DFT results

## tetragonal Rb2MnCoH6 (I4/mmm)
r2SCAN results
average volume per atom: 12.6 Å^3/atom